First-principles data

Calculations on the (10-10) hexagonal Pd6Ge2S surface [#189] (17.9 Å thick film) with HSE12s yield a DOS near E_F (about ±0.2 eV) of 0.335 states/eV per atom.